Computed values

compound, space group, system, theory, remark, result
rutile germanium dioxide, "P4_2/mnm, #136", "O vacancy adjacent to a substitutional N impurity at the O site (V_O–N_O), charge +2, spin 1/2, about C2v symmetry, nucleus: O with 3 Ge at 1.88 to 1.90 Å, 3.21 Å from the atom with the most spin, mean of 2 alike", HSE, -, ¹⁷O principal hyperfine coupling constant (smallest in magnitude) -0.69 MHz; ¹⁷O principal hyperfine coupling constant (middle by magnitude) 1.12 MHz; principal component of A(¹⁷O) with the largest absolute value 1.15 MHz; core-polarization contribution to the ¹⁷O isotropic hyperfine coupling constant 0.22 MHz
a 4-layer stack of MoSi2N4 in AbBcBbA BcCaCcB CaAbAaC AbBcBbA stacking, -, "sites lettered from the bottom, anions in capitals", LDA, not checked against measurements, lattice constant (fixed at the monolayer value) 2.878 Å; change in electrostatic potential from the bottom vacuum to the top vacuum 408.0 mV; vertical electric polarisation P_2D (upwards taken as positive) 3.613 pC/m
the gas-phase dissociative electron attachment e⁻ + GaCl2(NH2) → GaCl2 + NH2⁻, -, -, CCSD(T)//ωB97X-D3(BJ), not checked against measurements, thermodynamic threshold (T = 0 K) 3.06 eV
amorphous SiO2 bearing 4.1 OH groups per square nanometer, -, "reacted HNEtMe (turned into C3H10N (with H from the slab, with no bond to the surface)), surface coverage 0.69 nm⁻²", r2SCAN on r2SCAN+rVV10 geometries, "one small patch, and a learned potential made the glass; the surface is metastable, as it has a lower form; other products may be lower", vacuum level with the adsorbate relative to that of the adsorbate-free surface -0.49 eV